Calculated properties

With GGA-PBEsol, we obtain for substitutional S on the As site (SAs) (next to 2 Cd and 2 Sb) in Cd2SbTaAs4 [Pmm2, #25] (1-in-16 replacement) (remark: doubtful: the cells may differ in a second way, such as a distortion that only some of them made, so their differences needn't come from the stated change) an average distance from the impurity site to the 4 nearest atoms of 2.688 Å.
With SevenNet-l3i5 (machine-learned potential), we obtain for RhCo4Ni2 [R3m] an E_f of 0.03 eV atom⁻¹.
With r2SCAN meta-GGA, we obtain for the cubic AlP(1 1 0) surface (9.7 Å thin film) a valence band maximum below the vacuum level of 5.99 eV.
With GGA-PBE, we obtain for the (010) surface of Li4GeSiS6 [Cm] (17.7 Å film) an electron affinity (EA) of 3.60 eV.
With GGA-PBE, we obtain for the intermetallic W2Mo(0 0 1) surface [Fmmm, #69] (6.7 Å thin film) an avg. NN distance rNN of 2.690 Å, a distance between the top and bottom atomic planes of the slab of 4.342 Å and a minimum interatomic distance of 2.690 Å.
With GGA-PBEsol, we obtain for intermetallic TiMoCo [Ima2, #46] a density of electronic states g(E) within roughly 0.4 eV on either side of the Fermi level of 1.071 states/eV per atom.
With SevenNet-0 (machine-learned potential), we obtain for the B31 NiSi(0 0 1) surface (5.6 Å thin film) a surface energy of 1.38 J m⁻².
With r2SCAN+D3(BJ), we obtain for substitutional Sn on the Zr site (SnZr) in zirconium chloride ZrCl3 [P63/mcm, #193] (1-in-6 replacement) a lattice parameter a of 6.294 Å, a lattice parameter c of 6.362 Å, an average distance from the impurity site to the 6 nearest atoms of 2.855 Å and a ΔV_atom/V_atom of 4.202 %.
Calculations on the GeSi2C2Sn(1 0 0) surface [Imm2, #44] (4.7 Å thin film) with GGA-PBEsol yield an avg. NN distance rNN of 2.005 Å, a distance between the top and bottom atomic planes of the slab of 3.485 Å and a minimum interatomic distance of 1.800 Å.
With optB86b-vdW, we obtain for a sheet of C [R-3m] (4 layers) an energy of cleavage of 0.45 J m⁻².
Calculations on a (001) film of W2Re (about 13 Å thick ({110} on the underlying cubic axes), with V for the outermost W) with DFT-LDA yield an avg. NN distance rNN of 2.529 Å, a vertical height h between the lowest and highest atoms of 10.42 Å and a first-neighbor distance from a substitutional site to the film's host atoms of 2.446 Å.
With GGA-PBEsol, we obtain for the intermetallic Hf2Ta3(1 0 0) surface [C2/m, #12] (13.8 Å thin film) a density of electronic states g(E) within roughly 0.2 eV on either side of the Fermi level of 1.179 states/eV per atom.
With GGA-PBE, we obtain for a neutral Cu interstitial defect (Cu_i) in B3 AlSb (32-atom simulation cell) (remark: doubtful) a calculated largest gap near EF of 0.353 eV. As measured, undoped AlSb (F-43m) has a band gap of 1.65 eV (300 K).
Calculations on C substituting for N in ZrN [P63/mmc] (1 in 18) with GGA-PBE yield a substitution energy E_sub of 1.82 eV.
With rVV10, we obtain for substitutional Ga on the Ge site (GaGe) in GeSb2STe3 [R3m, #160] (1-in-4 replacement) a substitution energy E_sub of -0.05 eV.
Calculations on substitutional S on the C site (SC) in Hf2TiCN2 [P3m1, #156] (1-in-4 replacement) with r2SCAN meta-GGA yield a substitution energy E_sub of 0.61 eV.
With HSE06 hybrid DFT, we obtain for the wurtzite InN(10-10) surface (9.3 Å thin film) a valence band maximum below the vacuum level of 5.71 eV.
Calculations on a neutral vacant Nb site (VNb) in intermetallic NbCo2 [Fd-3m, #227] (24-atom simulation cell, Co-rich chemical potentials) with GGA-PBEsol yield a formation energy of 1.90 eV.
With WC, we obtain for intermetallic TaRuNiAl [P4mm, #99] a density of electronic states g(E) within roughly 0.2 eV on either side of the Fermi level of 0.836 states/eV per atom and a mean Fermi velocity ⟨vF⟩ of 3.428 10⁵ m/s.
Calculations on the TiNbGe2Si2(1 1 0) surface [F222, #22] (4.2 Å thin film) with GGA-PBEsol yield a vacuum work function of 4.52 eV.
With PBEsol+D3(BJ), we obtain for the (0 1 0) surface of gallium aluminum arsenide GaAlAs2 [Pmc21, #26] (6.9 Å thin film) an electron affinity (EA) of 3.87 eV.
Calculations on the intermetallic LiRuIn2(1 1 0) surface [Fm-3m, #225] (11.4 Å thin film) with r2SCAN meta-GGA yield a vacuum work function of 4.23 eV.
Calculations on the (10-10) surface of wurtzite AlAs [P63mc] (14.0 Å film) with r2SCAN meta-GGA yield a surface energy of 0.77 J m⁻².
With GGA-PBEsol, we obtain for the intermetallic Au3CuSn4(1 0 0) surface [C2/m, #12] (10.8 Å thin film) an avg. NN distance rNN of 2.640 Å, a distance between the top and bottom atomic planes of the slab of 10.17 Å and a minimum interatomic distance of 2.560 Å.